DFT results

AM05 run on Fe₅B₂ in #65, (100) surface plane, film 5.8 angstroms in thickness finished: magnetic moment per atom = 1.6 μB per atom